Calculated properties

Crystal & System & Theory & Remark & Result \\
\hline
amorphous InGaZnO4 & O atom (bonded to 2 Ga and 1 Zn; 2.94 Å from the defect) at an O vacancy (charge +2; the missing O was bonded to 2 Ga and 1 Zn; nearest metals Zn at 1.9 Å, Ga at 2.1 Å, Ga at 2.7 Å, In at 3.6 Å and Ga at 3.8 Å) & r2SCAN & such values missed their lab check; a learned potential made the glass; includes a lasting rearrangement of the glass & electric quadrupole coupling constant C_Q of the O-17 nucleus 4.86 MHz; η$_Q$ 0.37 \\
amorphous In-Ga-O with In:Ga = 2:1 & O atom (bonded to 3 In and 1 Ga; 3.88 Å from the defect) at an O vacancy holding two H (charge 0; as two H on metals; the missing O was bonded to 4 In; nearest metals In at 2.1 Å, In at 2.2 Å, In at 2.6 Å, In at 2.6 Å and In at 3.5 Å) & LAK on r2SCAN geometries & such values missed their lab check; a learned potential made the glass & electric quadrupole coupling constant C_Q of the O-17 nucleus -1.54 MHz \\
amorphous In-Ga-O with In:Ga = 1:5 & O atom (bonded to 1 In and 2 Ga; 2.56 Å from the defect) at an O vacancy holding one H (charge -1; as H on metal; the missing O was bonded to 3 Ga; nearest metals Ga at 1.9 Å, Ga at 2.0 Å, Ga at 2.6 Å, Ga at 3.2 Å and Ga at 3.4 Å) & LAK on r2SCAN geometries & such values missed their lab check; a learned potential made the glass; metals trap two of the electrons, and in HSE06 such forms are almost never as stable as charge +1 & electric quadrupole coupling constant C_Q of the O-17 nucleus 4.39 MHz \\
amorphous indium gallium zinc oxide with an atomic ratio of In:Ga:Zn = 10:1:1 & O atom (bonded to 3 In at 2.07 to 2.26 Å), undefected host, quenched structure no. 1 & HSE06 on r2SCAN geometries & such values missed their lab check; a learned potential made the glass & electric quadrupole coupling constant C_Q of the O-17 nucleus 2.46 MHz \\
amorphous indium gallium zinc oxide with an atomic ratio of In:Ga:Zn = 3:1:2 & O atom (bonded to 2 In and 2 Zn; 3.37 Å from the defect) (the higher in coupling of 2 such) at an O vacancy holding one H (charge +1; as H on metal; the missing O was bonded to 3 In; nearest metals In at 2.1 Å, In at 2.2 Å, In at 2.6 Å, Zn at 3.3 Å and Zn at 3.5 Å) & r2SCAN & such values missed their lab check; a learned potential made the glass; the sign means little, as η is near 1 & electric quadrupole coupling constant C_Q of the O-17 nucleus 2.24 MHz; η$_Q$ 0.95 \\
amorphous indium gallium zinc oxide with an atomic ratio of In:Ga:Zn = 2:1:2 & O atom (bonded to 2 In and 1 Ga; 1.52 Å from the defect) at interstitial H (charge +1; as a hydroxyl; nearest metals Ga at 2.3 Å, Ga at 2.3 Å, Zn at 2.7 Å, In at 2.8 Å and Zn at 3.0 Å) & r2SCAN & such values missed their lab check; a learned potential made the glass & electric quadrupole coupling constant C_Q of the O-17 nucleus 3.81 MHz; η$_Q$ 0.51 \\
amorphous Ga-Zn oxide (Ga:Zn = 5:1) & O atom (bonded to 2 Ga and 1 Zn; 3.67 Å from the defect) at an O vacancy (charge 0; the missing O was bonded to 3 Ga; nearest metals Ga at 1.5 Å, Ga at 1.6 Å, Ga at 2.2 Å, Ga at 3.4 Å and Ga at 3.7 Å) & r2SCAN & such values missed their lab check; a learned potential made the glass & electric quadrupole coupling constant C_Q of the O-17 nucleus 5.95 MHz; η$_Q$ 0.26 \\
amorphous In-Ga-O with In:Ga = 3:1 & O atom (bonded to 1 In and 2 Ga at 1.92 to 2.11 Å), undefected host, quenched structure no. 1 & LAK on r2SCAN geometries & such values missed their lab check; a learned potential made the glass & electric quadrupole coupling constant C_Q of the O-17 nucleus 3.78 MHz \\
amorphous In-Zn-O with In:Zn = 5:1 & O atom (bonded to 2 In and 2 Zn at 1.95 to 2.30 Å), undefected host, quenched structure no. 1 & r2SCAN with semicore states & such values missed their lab check; a learned potential made the glass & electric quadrupole coupling constant C_Q of the O-17 nucleus 1.29 MHz \\
amorphous In-Zn oxide (In:Zn = 1:1) & O atom (bonded to 2 In and 2 Zn; 3.74 Å from the defect) at an O vacancy (charge +2; the missing O was bonded to 3 In; nearest metals In at 1.9 Å, In at 2.1 Å, In at 2.6 Å, Zn at 2.9 Å and Zn at 3.3 Å) & r2SCAN & such values missed their lab check; a learned potential made the glass & electric quadrupole coupling constant C_Q of the O-17 nucleus -1.59 MHz; η$_Q$ 0.78 \\
amorphous indium gallium zinc oxide with an atomic ratio of In:Ga:Zn = 4:2:3 & O atom (bonded to 3 In and 1 Zn at 1.94 to 2.35 Å), undefected host, quenched structure no. 6 & r2SCAN & such values missed their lab check; a learned potential made the glass & electric quadrupole coupling constant C_Q of the O-17 nucleus 1.04 MHz; η$_Q$ 0.51 \\
amorphous In-Ga-Zn oxide (In:Ga:Zn = 1:3:2) & O atom (bonded to 2 Ga; to 3 Ga without the defect; 2.14 Å from the defect) at interstitial H (charge +1; as a hydroxyl; nearest metals Ga at 2.5 Å, Zn at 2.7 Å, In at 2.8 Å, Ga at 3.4 Å and Ga at 3.4 Å) & HSE06 on r2SCAN geometries & such values missed their lab check; a learned potential made the glass; the sign means little, as η is near 1 & electric quadrupole coupling constant C_Q of the O-17 nucleus -6.33 MHz \\